{"formula": "hexagonal Au5Mn", "sg": "No. 189", "xc": "r2SCAN", "net moment [μB per atom]": 0.0}